| Formula | Symmetry | Case | Theory | Remark | Enthalpy of formation [eV atom⁻¹] |
|---|---|---|---|---|---|
| GeSi5 | R32 | - | DFT-PBEsol | - | 0.02 |
| Pt3PdS8 | R-3m | - | rMS-RPBEl | doubtful: it includes the strain energy of another functional's geometry | -0.21 |
| Ag4Hf2Se5S | Pm | - | PET-OMat-S (machine-learned potential) | - | -0.69 |
| ordered Ga0.2Al0.8Sb | I-4m2 | - | vdW-DF-C09 | doubtful: it includes the strain energy of another functional's geometry | -0.13 |
| HgSiCl6 | R-3 | - | r2SCAN-L | - | -0.89 |
| Ba2NiO3F | P4/nmm | - | DFT-r2SCAN | - | -2.53 |
| TaWMoN3 | R3 | - | vdW-DF2 | doubtful: it includes the strain energy of another functional's geometry | -0.57 |
| LiHfRhGe | F-43m | - | PET-OMAD-S (machine-learned potential) | - | -0.73 |
| ScInGaAlSe6 | R3 | - | SevenNet-0+D3(BJ) (machine-learned potential) | - | -0.84 |
| TiTa2Nb4 | C2/m | - | DFT-r2SCAN | - | 0.02 |
| PdGeS4 | P2/m | - | PET-OMAD-S (machine-learned potential) | doubtful: it includes the strain energy of another functional's geometry | -0.31 |
| HgInGa4Se8 | P-42m | - | DFT-PBEsol | - | -0.47 |
| Au3BiSe4 | C2/m | - | DFT-r2SCAN | - | -0.11 |
| V6C3P | R3 | - | MS0 | doubtful: it includes the strain energy of another functional's geometry | -0.39 |
| ordered In0.75Ga0.25Lu | P4/mmm | - | DFT-r2SCAN | - | -0.53 |
| Sc5Tl3 | P4/mmm | - | MACE-MPA-0 (machine-learned potential) | doubtful: it relaxed to a cell whose proportions differ from the given one's by over 8% | -0.22 |
| In2Ga2P2AsSb | C2 | - | DFT (LDA) | doubtful: it includes the strain energy of another functional's geometry | -0.20 |
| NbMn3Ga2C2 | P3m1 | spins ferromagnetic | DFT-r2SCAN | doubtful: it includes the strain energy of another functional's geometry | -0.22 |
| CdN3 | P21/c | - | vdW-DF-cx | - | 0.28 |
| Be2Ag4SiGeTe8 | Amm2 | - | DFT-HSE06 | doubtful: it includes the strain energy of another functional's geometry | -0.19 |
| La4TiAsTe2 | P2/m | - | r2SCAN+rVV10 | - | -1.11 |
| CdSn3TeSe3 | Amm2 | - | PET-MAD-S 1.6 (machine-learned potential) | - | -0.42 |
| Sr2CuMnO3Se | P4/nmm | - | DFT-PBEsol | - | -1.98 |
| Hf3Pt | Pm-3n | - | MACE-MPA-0 (machine-learned potential) | - | -0.52 |